Q: What does r²SCAN+rVV10 give for C₁₈H₁₆O₄S₂ (space group P1̄)?
A: The formation enthalpy is -0.14 eV per atom.